Simulation summary

chlorine incorporated in place of oxygen in an amorphous oxide of In, Ga and Zn in the atomic ratio 5:1:3, averaged over sites / DD-PBE0 + transition-state theory with r2SCAN prefactors (remark: a learned potential made the glass; not checked against measurements; a lower hop is often missed; one hop doesn't show how mobile it is) / lg of the lowest-barrier Cl migration-hop rate in s⁻¹, charge +1, at 100 °C -4.4 / lg of the lowest-barrier Cl migration-hop rate in s⁻¹, charge +1, at 250 °C 0.6 / lg of the lowest-barrier Cl migration-hop rate in s⁻¹, charge +1, at 400 °C 3.3
O vacancy in amorphous Ga–Zn–O with a cation ratio Ga:Zn of 2:1, averaged over sites / DD-PBE0 + transition-state theory with r2SCAN prefactors (remark: a learned potential made the glass; not checked against measurements; in r2SCAN it would probably ionise first at most sites; a larger cell would probably lower r2SCAN's barrier at some sites) / log10(k/s⁻¹) for the lowest-barrier vacancy jump at 100 °C, q = 0 -13.0 / log10(k/s⁻¹) for the lowest-barrier vacancy jump at 400 °C, q = 0 -1.1
hydrogen interstitial defect in amorphous In-Sn-Zn oxide of metal composition In:Sn:Zn = 3:1:2, averaged over sites / HISS + transition-state theory with r2SCAN prefactors (remark: a learned potential made the glass; not checked against measurements; in r2SCAN it would probably ionise first at some sites; a larger cell would probably lower r2SCAN's barrier at some sites; leaves out hops that are too fast for the theory, which lowers the mean) / log10 k_hop(400 °C) in s⁻¹, minimum-Ea H migration between metal cations, defect charge -1 6.3
oxygen interstitial defect in a-Ga-Zn-O, Ga/Zn = 1/5, averaged over sites / HSE06 (relaxed in HSE06) + transition-state theory with r2SCAN prefactors (remark: a learned potential made the glass; not checked against measurements; it may sooner change its charge at most sites; a lower hop is often missed) / log10 ν for the lowest-barrier O–O bond handover to another pair of O, ν in s⁻¹, q = 0, at 100 °C -6.6 / log10 ν for the lowest-barrier O–O bond handover to another pair of O, ν in s⁻¹, q = 0, at 250 °C -0.9 / log10 ν for the lowest-barrier O–O bond handover to another pair of O, ν in s⁻¹, q = 0, at 400 °C 2.2
fluorine interstitial defect in a-Ga-Zn-O, Ga/Zn = 5/1, averaged over sites / r2SCAN + transition-state theory (remark: a learned potential made the glass; not checked against measurements; a lower hop is often missed; one hop doesn't show how mobile it is) / lg of the lowest-barrier F migration-hop rate in s⁻¹, charge -1, at 100 °C 1.3 / lg of the lowest-barrier F migration-hop rate in s⁻¹, charge -1, at 250 °C 4.6 / lg of the lowest-barrier F migration-hop rate in s⁻¹, charge -1, at 400 °C 6.4
amorphous In2O3 containing an Cl_i defect, averaged over sites / r2SCAN + transition-state theory (remark: a learned potential made the glass; not checked against measurements; a lower hop is often missed; one hop doesn't show how mobile it is) / lg of the lowest-barrier Cl migration-hop rate in s⁻¹, charge -1, at 100 °C -10.2 / lg of the lowest-barrier Cl migration-hop rate in s⁻¹, charge -1, at 250 °C -3.5 / lg of the lowest-barrier Cl migration-hop rate in s⁻¹, charge -1, at 400 °C 0.1
fluorine incorporated in place of oxygen in an amorphous oxide of In, Ga and Zn in the atomic ratio 4:2:3, averaged over sites / HSE06 (relaxed in HSE06) + transition-state theory with r2SCAN prefactors (remark: a learned potential made the glass; not checked against measurements; a lower hop is often missed; one hop doesn't show how mobile it is) / lg of the lowest-barrier F migration-hop rate in s⁻¹, charge +1, at 100 °C -9.3 / lg of the lowest-barrier F migration-hop rate in s⁻¹, charge +1, at 250 °C -2.9 / lg of the lowest-barrier F migration-hop rate in s⁻¹, charge +1, at 400 °C 0.7
O vacancy holding two H in amorphous In-Zn oxide (In:Zn = 1:5), averaged over sites / HISS + transition-state theory with r2SCAN prefactors (remark: a learned potential made the glass; not checked against measurements; in r2SCAN it would probably ionise first at some sites; a larger cell would probably lower r2SCAN's barrier at most sites) / log10 of the rate per second for two metal-bound H converting to H2, lowest-barrier path, charge 0, at 100 °C -8.5 / log10 of the rate per second for two metal-bound H converting to H2, lowest-barrier path, charge 0, at 250 °C -2.2 / log10 of the rate per second for two metal-bound H converting to H2, lowest-barrier path, charge 0, at 400 °C 1.3
hydrogen interstitial defect in a-In-Ti-O, In/Ti = 5/1, averaged over sites / HSE06 + transition-state theory with r2SCAN prefactors (remark: a learned potential made the glass; not checked against measurements; leaves out hops that are too fast for the theory, which lowers the mean) / base-10 logarithm of the transition-state-theory rate (per second) of the lowest-barrier proton migration step to another O, q = +1, 100 °C 3.5 / base-10 logarithm of the transition-state-theory rate (per second) of the lowest-barrier proton migration step to another O, q = +1, 250 °C 6.3 / base-10 logarithm of the transition-state-theory rate (per second) of the lowest-barrier proton migration step to another O, q = +1, 400 °C 7.9